First-principles data

- wurtzite AlN, Si substitutional on Al complexed with a Mg substitutional on Al (Si_Al–Mg_Al), charge +1, spin 1/2, about C1 symmetry, nucleus: Al with 4 N at 1.86 to 1.91 Å, 1.9 Å from the atom with the most spin: r2SCAN on HSE06 geometries (remark: the sign means little, as η is near 1) quadrupole coupling eQVzz/h of ²⁷Al -4.27 MHz